1. Ru2Nb3O10 in P4_2/mnm: r2SCAN (remark: the magnetic order is undecided) net magnetization 0.07 μ_B/atom
2. CsScO2 in C2/c: r²SCAN+rVV10 net magnetization 0.00 μ_B/atom